Computed values

Within r2SCAN, with a core hole, La3Pt2Cu (space group Cmcm, no. 63) (element: Pt) is found to have a mean Pt 4f7/2 binding energy with a core hole of 71.88 eV and a range of the Pt 4f7/2 binding energies over the sites of 0.00 eV.